{"formula": "monoclinic ZrO2", "sg": "P21/c", "case": "F on O's site next to Si on Zr's site, charge 0, spin 1/2, on the O site with 4 Zr at a mean 2.21 Å, about C1 symmetry, nucleus: Si with 3 O at 1.66 to 1.68 Å, part of the defect and with the most spin", "xc": "r2SCAN on HSE06 geometries", "remark": "this charge is never the stable one; the isotropic part lacks core polarization", "A_iso(²⁹Si) [MHz]": -1575, "b(²⁹Si) (A∥ = a + 2b) [MHz]": -60.4}